Simulation summary

InGaZnO4 (R3m) with Y on 6.25% of the Zn sites (7.7×10²⁰ cm⁻³) (crystal with Ga and Zn in separate layers, periodic array of neutral dopants, at the undoped r2SCAN lattice, no spin-orbit coupling) was studied in LAK on r2SCAN geometries (remark: not checked against measurements), where its number of delocalised electrons contributed per dopant equals 1. the reaction NiCp2* → Ni(Cp)* + (Cp)* on Ni/Si-terminated NiSi(111) precovered with 7.8 Ni per nm² (1.54 nm² of surface per periodic cell) was studied in optB88-vdW//rev-vdW-DF2 (remark: the same calculation in rev-vdW-DF2 missed its lab check on clean surfaces' barriers), where its apparent activation energy relative to the gas-phase reactant equals -3.21 eV. Within rev-vdW-DF2, the band of the antisymmetric Mo-Cl stretch of Cl bonded to Mo and Rh (one mode per cell) at the reacting site after the step MoCl5 → MoCl4* + Cl* on bare Rh(111) surface (cell covering 1.0 square nanometres) (remark: the product may have lower forms) is found to have an average length of the stretching bonds of 2.383 Å. Within DFT-LDA, CdCl₂ on ZrSe₂ (antiparallel heterobilayer, AbC BaC stacking) (sites labeled bottom to top, uppercase for anions and lowercase for cations, strained to the same lattice parameter) (remark: not checked against measurements) is found to have a valence band maximum with respect to the top-surface vacuum level of -5.650 eV and a conduction band minimum relative to the top vacuum level of -5.367 eV.